{"formula": "fluorinated β-Ga2O3 (010) surface with an F coverage of 11.6 nm⁻²", "case": "ligand transfer F* + GeCl4 → Cl* + GeFCl3, which hands Cl to a top Ga atom (originally bonded to 3 F and 2 O), lateral cell area of 1.37 nm²", "xc": "ωB97M-V//r²SCAN+rVV10", "remark": "not checked against measurements; the ligand ends on another atom; the surface is metastable, as it has a lower form", "reaction energy (from the most strongly bound state found to the separated products) [eV]": 1.04}
{"formula": "O dangling bond (backed by one Si) with added F near the interface of SiO2 on Si0.75Ge0.25(001) strained to Si", "case": "a-SiO2 side of interface 1, d = 5.4 Å", "xc": "HISS", "remark": "one site in one model; the site was built around H, so may be tight; a lower structure may be missing; the passivant doesn't stay bonded at the defect; the defect moves or rebonds away from this site; not checked against measurements", "passivation reaction energy (negative if exothermic) exchanging atoms with F2 molecules (Fermi level at mid-gap of Si0.75Ge0.25) [eV]": -1.71, "passivation reaction energy (negative if exothermic) from HF, releasing 1/2 H2 (Fermi level at mid-gap of Si0.75Ge0.25) [eV]": 1.33}
{"formula": "amorphous SiO2 surface with OSiMe3 and OH densities of 2.1 and 2.1 nm⁻², respectively", "case": "surface Si atom (bonded to O and 2 C, and to O of the adsorbate; 1.5 Å below the adsorbate-free surface's top heavy atom) beside reacted acetone (turned into C4H9O (with CH3 from the slab, on Si)), θ = 0.69 nm⁻²", "xc": "r²SCAN ΔSCF on r²SCAN+rVV10 geometries", "remark": "its lab check passed, but had no case like this; one small patch, and a learned potential made the glass; the surface is metastable, as it has a lower form; other products may be lower", "core-level Si 2p3/2 binding energy (from the vacuum level of the adsorbate-free surface, calibrated to one measured line) [eV]": 106.18, "core-level Si 2p3/2 binding-energy shift (relative to the substrate's own line) [eV]": -2.20, "initial-state part of the Si 2p3/2 shift (relative to the substrate's own line) [eV]": -1.96, "final-state (screening) part of the Si 2p3/2 shift (relative to the substrate's own line) [eV]": -0.24}
{"formula": "Si2Ti", "sg": "Fddd", "case": "randomly placed Al atoms on Si sites, 2.9 defects per 100 lattice sites, i.e. 4% of the Si sublattice", "xc": "PBEsol", "root-mean-square displacement of the atoms from their lattice sites [Å]": 0.03, "largest principal strain against the perfect crystal at equal volume (in any cell, uncertain by up to 2 points) [%]": 0.1}
{"formula": "alpha-Al2O3", "sg": "R-3c", "case": "interstitial Ag (Ag(i)), energetically preferred configuration in each charge state", "xc": "HSE06", "remark": "the same atoms are lower as another defect; not checked against measurements", "lowest principal value of the elastic dipole (positive if it expands the crystal) (charge +1, Fermi level at the valence band top) [eV]": 23.5, "middle principal value of the elastic dipole (positive if it expands the crystal) (charge +1, Fermi level at the valence band top) [eV]": 23.5, "highest principal value of the elastic dipole (positive if it expands the crystal) (charge +1, Fermi level at the valence band top) [eV]": 41.0}
{"formula": "amorphous Na2Si2O5", "case": "one triplet O2 molecule, at one cell's bottleneck, in a ring of 2 Na, 5 Si and 7 O atoms, centred 2.02 Å from the nearest atom of the undisturbed glass, closest contact O to O 2.37 Å", "xc": "r²SCAN on r²SCAN+rVV10 geometries", "remark": "not checked against measurements; a learned potential made the glass; bonds of the glass change; the search can miss sites where the gas takes an electron or reacts; a lower path may be missing", "barrier to permeation (highest point of the easiest path through the glass, relative to the free gas) [eV]": 1.81, "barrier to diffusion (highest point of the easiest path through the glass, relative to the lowest site) [eV]": 1.81}
{"formula": "protonolysis reaction HfI4(g) + H2O2(g) → Hf(OOH)I3(g) + HI(g)", "xc": "transition-state theory with Eckart tunneling on ωB97M-V//ωB97X-D3(BJ)", "remark": "this method missed its lab check on rates", "log10 of the reaction probability per collision (100 °C, high-pressure limit)": -5.0, "log10 of the reaction probability per collision (200 °C, high-pressure limit)": -4.9, "log10 of the reaction probability per collision (300 °C, high-pressure limit)": -4.9, "log10 of the reaction probability per collision (400 °C, high-pressure limit)": -4.8}
{"formula": "Ge(110):H, one H on each top Ge atom, after substituting Br for 8.8 H per nm²", "case": "removal of one surface atom as GeBr2(g), lateral cell area of 1.36 nm²", "xc": "RPBE//r²SCAN+rVV10", "remark": "not checked against measurements; a rebuilt layer, which a real surface needn't reach; an upper bound", "removal energy (at the easiest site found, with any ligands taken from the surface) [eV]": 0.55}
{"formula": "polar orthorhombic HfO2", "sg": "Pca21", "case": "N–C defect pair (NO–CO), charge 0, spin 1/2, on the O site with 4 Hf at a mean 2.18 Å and the O site with 4 Hf at a mean 2.18 Å, about C1 symmetry, nucleus: Hf with 6 O at 2.07 to 2.22 Å and 1 C at 2.37 Å, 2.37 Å from the atom with the most spin", "xc": "PBEsol on HSE06 geometries", "remark": "the electron may be partly the host's own", "net spin on the atom (in its Voronoi cell) [electrons]": 0.064}
{"formula": "non-crystalline In-Zn oxide of metal composition In:Zn = 1:5", "case": "O atom (bonded to 4 Zn; 2.53 Å from the defect) at interstitial H (charge -1; as H on metal; nearest metals Zn at 1.6 Å, Zn at 1.6 Å, Zn at 2.6 Å, Zn at 2.7 Å and Zn at 2.9 Å)", "xc": "r2SCAN", "remark": "not checked against measurements; a learned potential made the glass; the structure isn't a minimum in HSE06; usually not the lowest form at this charge; includes a lasting rearrangement of the glass; without the cell's charged background, about 0.2 eV higher per unit of positive charge; with the core hole its sign may differ", "initial-state O 1s binding-energy shift (relative to its element's mean in the defect-free film) [eV]": 0.03, "initial-state O 1s binding-energy shift (relative to the same atom without the defect) [eV]": 0.06}
{"formula": "the gas-phase abstraction RhH(PF3)4 + H → Rh(PF3)4 + H2", "xc": "ωB97X-D3(BJ)", "Hirshfeld charge on the Rh in the first product [e]": -0.02, "H-H distance (new bond in the second product) [Å]": 0.76, "H-H Mayer bond order (new bond in the second product)": 1.00}
{"formula": "dissociation of adsorbed HCOOH into adsorbed HCOO and H on CO-precovered Rh(211) (9.4 CO per nm²)", "case": "simulation cell of 1.07 nm² in the surface plane", "xc": "RPBE//rev-vdW-DF2", "reverse activation barrier from the separately adsorbed products [eV]": 0.55, "energy of the transition state relative to the gas-phase reactant [eV]": 1.73, "energy of the transition state less that on the clean surface, both relative to the gas [eV]": 1.55}